Computed values

InGaZnO4 in the amorphous phase, Ga atom (bonded to 4 O; 3.99 Å from the defect) at interstitial H (charge -1; as H on metal; nearest metals In at 1.7 Å, Ga at 1.9 Å, Ga at 2.9 Å, In at 3.4 Å and In at 3.5 Å) | HSE06 on r2SCAN geometries (remark: such values missed their lab check; a learned potential made the glass; usually not the lowest form at this charge) | ⁷¹Ga quadrupolar coupling constant C_Q 9.7 MHz
Ga2O3 in the amorphous phase, Ga atom (bonded to 4 O at 1.80 to 1.89 Å) (the higher in coupling of 2 such), pristine, quenched model 3 | r²SCAN (remark: such values missed their lab check; a learned potential made the glass) | ⁷¹Ga quadrupolar coupling constant C_Q 23.8 MHz | EFG asymmetry parameter η 0.59
amorphous indium gallium zinc oxide with an atomic ratio of In:Ga:Zn = 1:4:1, Ga atom (neighbours O at 1.84, 1.85 and 1.87 Å; H at 1.55 Å; nearest metal Zn at 2.94 Å; 1.55 Å from the defect) at interstitial H (charge -1; as H on metal; nearest metals Ga at 1.5 Å, Zn at 1.7 Å, Ga at 2.9 Å, Ga at 3.3 Å and Ga at 3.4 Å) | r²SCAN (remark: such values missed their lab check; a learned potential made the glass; usually not the lowest form at this charge; the sign means little, as η is near 1) | ⁷¹Ga quadrupolar coupling constant C_Q 10.5 MHz | EFG asymmetry parameter η 0.94
amorphous oxide of Ga and Zn in the atomic ratio 5:1, Ga atom (bonded to 5 O; to 4 O without the defect; 3.53 Å from the defect) at an O vacancy holding two H (charge 0; as two H on metals; the missing O was bonded to 3 Ga; nearest metals Ga at 1.6 Å, Ga at 2.0 Å, Ga at 2.1 Å, Ga at 3.5 Å and Ga at 3.5 Å) | r²SCAN (remark: such values missed their lab check; a learned potential made the glass; the sign means little, as η is near 1) | ⁷¹Ga quadrupolar coupling constant C_Q 6.1 MHz | EFG asymmetry parameter η 0.93
amorphous In-Ga oxide (In:Ga = 1:1), Ga atom (neighbours O at 1.89, 1.89, 1.93 and 1.97 Å; H at 1.65 Å; nearest metal Ga at 3.00 Å; 1.65 Å from the defect) at interstitial H (charge -1; as H on metal; nearest metals Ga at 1.7 Å, Ga at 2.2 Å, In at 2.3 Å, In at 2.9 Å and Ga at 3.1 Å) | LAK on r2SCAN geometries (remark: such values missed their lab check; a learned potential made the glass; usually not the lowest form at this charge; includes a lasting rearrangement of the glass) | ⁷¹Ga quadrupolar coupling constant C_Q 23.6 MHz | EFG asymmetry parameter η 0.46
amorphous In-Ga-Zn oxide (In:Ga:Zn = 1:2:1), Ga atom (with a share of the trapped electrons; neighbours O at 1.90, 1.90 and 1.91 Å; nearest metal In at 2.68 Å; 1.75 Å from the defect) at an O vacancy holding one H (charge -1; as H on metal; the missing O was bonded to 1 In and 2 Ga; nearest metals In at 1.6 Å, Ga at 1.7 Å, Ga at 2.0 Å, Zn at 3.4 Å and In at 3.8 Å) | HSE06 on r2SCAN geometries (remark: such values missed their lab check; a learned potential made the glass; metals trap two of the electrons, and in HSE06 such forms are almost never as stable as charge +1; the sign means little, as η is near 1) | ⁷¹Ga quadrupolar coupling constant C_Q 9.2 MHz | EFG asymmetry parameter η 0.78
amorphous In-Ga-Zn oxide (In:Ga:Zn = 3:1:2), Ga atom (bonded to 4 O at 1.82 to 1.90 Å), defect-free, quenched sample 3 | HSE06 on r2SCAN geometries (remark: such values missed their lab check; a learned potential made the glass) | ⁷¹Ga quadrupolar coupling constant C_Q -9.7 MHz
amorphous oxide of In and Ga in the atomic ratio 1:2, Ga atom (bonded to 5 O; to 6 O without the defect; 2.25 Å from the defect) at an O vacancy (charge +2; the missing O was bonded to 4 Ga; nearest metals Ga at 2.1 Å, Ga at 2.1 Å, Ga at 2.1 Å, Ga at 2.2 Å and Ga at 3.3 Å) | r²SCAN (remark: such values missed their lab check; a learned potential made the glass) | ⁷¹Ga quadrupolar coupling constant C_Q -12.2 MHz | EFG asymmetry parameter η 0.75